Simulation summary

Task: estimate the r2SCAN result for Ru hopping between interstitial positions in trigonal niobium subnitride (Nb₂N) (No. 162).
Answer: QB(Ru, TS) from Bader charge analysis -1.07 e, magnetic moment of Ru at the transition state 0.0 μB, relaxation volume ΔV_rel at the transition state 16.3 Å³, minimum Ru-Nb distance at the transition state 2.19 Å and minimum Ru-N distance at the transition state 2.78 Å

Task: estimate the r²SCAN on r²SCAN+rVV10 geometries result for a surface Ru atom (bonded to 2 H and 9 Ru; level with the adsorbate-free surface's top heavy atom) beside reacted SiH3(NEt2) (split into C4H10NSi (on Ru) and 3 × H (on Ru)) on bare Ru(0001) (coverage 0.99 per nm²) (remark: other products may be lower).
Answer: ground-state Bader charge of Ru 0.08 e and Ru Bader charge (core-hole state, incl. hole charge) -0.21 e